First-principles data

When ZrSiC$_2$ [R3m] is calculated with PET-MAD-S 1.6 (machine-learned potential) (remark: without LO-TO splitting), the highest phonon wavenumber at q = 0 (without LO–TO splitting) is 780 cm^-1.
We ran DFT (PBE) on Al$_4$Sb$_2$AsP [P-42m] (remark: without LO-TO splitting) and found that its highest phonon wavenumber at q = 0 (without LO–TO splitting) is 366 cm^-1.
We ran DFT (LDA) on Sc$_2$RhLi [Fm-3m] (remark: without LO-TO splitting) and found that its highest phonon wavenumber at q = 0 (without LO–TO splitting) is 411 cm^-1.
When RuO$_2$ [P4$_2$/mnm] (under uniaxial strain of -0.5% in the [001] direction) is calculated with DFT (PBEsol) (remark: without LO-TO splitting), the highest phonon wavenumber at q = 0 (without LO–TO splitting) is 714 cm^-1. In the lab, unstrained RuO2 (rutile, P42/mnm) shows a highest zone-centre phonon of 716 cm⁻¹ (single crystal, B2g, highest of Raman-active modes only, Raman scattering).